{"compound": "hydroxylated anatase TiO2(001), with 4.7 terminal OH per nm²", "system": "surface O atom (bonded to 2 Ti, and to O of the adsorbate; 2.0 Å below the adsorbate-free surface's top heavy atom) beside adsorbed atomic O, coverage 0.78 per nm²", "method": "r2SCAN+rVV10", "remark": "the real surface's full reconstruction is left out; a bond of the surface opens", "shortest O–Ti bond [Å]": 2.08, "d_max(O–Ti) [Å]": 2.18, "surface–adsorbate O–O bond distance [Å]": 1.47}